Calculated properties

Calculations on TlGeICl2 in #8 with r2SCAN+rVV10 shifted to the HSE06 gap yield a refractive index na at 589 nm of 2.45, a refractive index nb at 589 nm of 2.48 and a refractive index at 589 nm normal to the ab plane of 3.44.

Calculations on C12H34Cl2N4O2P2Pt in #2 with r2SCAN+rVV10 shifted to the HSE06 gap yield a n(589 nm) at 37° from the b axis of 1.69, a refractive index at 589 nm at 24° to the c axis of 1.72 and a n(589 nm) at 58° from the b axis of 1.72.